Computed values

DFT (r2SCAN) predicts that LaMgIrSi2 [I-4m2] has a unscreened plasma energy of free electrons of 3.29 eV, a least unscreened plasma energy over polarisations of 3.21 eV, a lowest plasmon of 15.36 eV, a sunlight absorbed by an opaque piece of 48 %, a daylight through a 10 nm film of 28 % and a width of hyperbolic range of 0.00 eV.
r2SCAN+rVV10 predicts that monoclinic La<sub>4</sub>IrSe<sub>2</sub>S [P2/m, #10] has a nearest neighbours (La–Ir) of 2.84 Å, a nearest neighbours (La–S) of 2.95 Å and a nearest neighbours (La–Se) of 3.04 Å.